Simulation summary

## HfZrO4 [P-1], K on Zr's site, an ordered alloy
DD-RSH-CAM results
distance from the K atom to its nearest neighbour, O (charge -2): 2.33 Å
displacement of the K atom from the lattice site (charge -2): 0.20 Å
distance from the K atom to its nearest neighbour, O (charge -3): 2.32 Å
displacement of the K atom from the lattice site (charge -3): 0.12 Å